[r2SCAN meta-GGA] Ag2SnSe2Te (Cm), P substituting for Te, 1 in 6: substitution energy = 0.72 eV
[HSE06 hybrid DFT] Zn₂MgRb₂Se₄ (C2/m), Ca_Mg defect, 1 in 4: calculated widest gap near the Fermi level = 2.898 eV, calculated gap between filled and empty levels = 2.898 eV
[rVV10] MnV₂Br₆ (C2/m), freestanding sheet, 1 layer (remark: not the ground state): largest spin moment on one atom = 4.539 μB
[HSE06 hybrid DFT] Sn₂Pd₇AgAu₂ (Cm): volume = 16.5 Å³ per atom
[DFT (PBEsol)] Al₆Cu₂CoRu (P3m1), V_Cu (q = 0) defect (next to 8 Al and 3 Ru), 40-atom cell, from the pure elements: formation energy = 1.56 eV
[PET-OMAD-S (machine-learned potential)] ZnIrMg₄ (I4/m), Rh_Ir defect, 1 in 10: substitution energy = -0.16 eV
[PET-OMat-S (machine-learned potential)] VZr₂Te₄ (C2/m): lowest optical phonon at the zone centre (negative if imaginary) = 51.61 cm⁻¹
[HSE06 hybrid DFT] Hg₃STe₂(100) slab (Cmc2₁), 13.4 Å film: ionization energy = 5.56 eV